Crystal	Space group	System	Theory	Result
ordered Mg$_{0.75}$Zn$_{0.25}$GeO$_3$	C2	-	PBEsol	formation energy -2.07 eV/atom
Bi1 Sb3 Se1 Te5	Cm	2D sheet, layer count 2	HSE06	electron affinity 4.28 eV